DFT results

crystal & space group & case & theory & result \\
\hline
monoclinic Ca2Ti3O8 (calcium titanium oxide) & C2/m & - & r2SCAN+U+rVV10 & volume per atom 12.2 Å³/atom \\
SiS & Pnma & (100) surface & r2SCAN+rVV10 & surface energy σ 0.20 J/m^2 \\
hexagonal NaCaIn4 intermetallic & P-6m2 & - & r2SCAN & r2SCAN resistivity of a square wire of width 8 nm at 300 K 36.1 μΩ·cm \\
monoclinic ordered GeTe0.5S0.5 & P2_1/m & - & HSE06 & calculated smallest direct band-gap energy Eg,dir 1.15 eV; calculated E_gap with SO coupling 0.79 eV; ρ 5.12 g/cc; E_hull (compound itself excluded from the hull) 109 meV/atom \\